Calculated properties

Q: What does r2SCAN on HSE06 geometries give for substitutional zirconium on the aluminum site next to substitutional yttrium on the aluminum site in alpha-Al2O3 in R-3c (charge -1, spin 1, about C1 symmetry, nucleus: O with 2 Al at 1.74 to 1.83 Å, 1 Zr at 2.10 Å and 1 Y at 2.21 Å, 2.1 Å from the atom with the most spin)?
A: The CQ(¹⁷O) is -2.15 MHz and the spin density integrated over the atom's Voronoi cell is 0.099 electrons.

Task: estimate the r2SCAN on HSE06 geometries result for substitutional strontium on the hafnium site next to substitutional sulfur on the oxygen site in monoclinic HfO2 in P2_1/c (charge -1, spin 1/2, on the O site with 3 Hf at a mean 2.08 Å, about C1 symmetry, nucleus: O with 4 Hf at 2.14 to 2.29 Å, 2.91 Å from the atom with the most spin) (remark: this charge is never the stable one).
Answer: CQ(¹⁷O) -0.99 MHz and spin density integrated over the atom's Voronoi cell 0.014 electrons

Task: estimate the r2SCAN on HSE06 geometries result for substitutional nitrogen on the oxygen site next to substitutional lanthanum on the zirconium site in monoclinic ZrO2 in P2_1/c (charge +1, spin 1/2, on the O site with 3 Zr at a mean 2.09 Å, about C1 symmetry, nucleus: O with 1 N at 1.38 Å and 3 Zr at 2.29 to 2.33 Å, 1.38 Å from the atom with the most spin).
Answer: CQ(¹⁷O) -11.6 MHz and spin density integrated over the atom's Voronoi cell 0.130 electrons

Q: What does r2SCAN on HSE06 geometries give for a gallium interstitial next to substitutional nitrogen on the oxygen site in β-Ga2O3 (charge +1, spin 1/2, on the O site with 3 Ga at a mean 1.87 Å, about Cs symmetry, nucleus: O with 4 Ga at 1.89 to 2.18 Å, 3.06 Å from the atom with the most spin) (remark: this charge is never the stable one)?
A: The CQ(¹⁷O) is -2.41 MHz and the spin density integrated over the atom's Voronoi cell is 0.059 electrons.

Q: What does r2SCAN on HSE06 geometries give for substitutional tungsten on the hafnium site next to substitutional silicon on the hafnium site in HfZrO4 in Pc (polar orthorhombic phase, Hf and Zr in alternate (001) planes, charge 0, spin 1, about C1 symmetry, nucleus: O with 1 W at 1.97 Å and 2 Zr at 2.01 to 2.11 Å, 1.97 Å from the atom with the most spin)?
A: The CQ(¹⁷O) is -2.40 MHz and the spin density integrated over the atom's Voronoi cell is 0.071 electrons.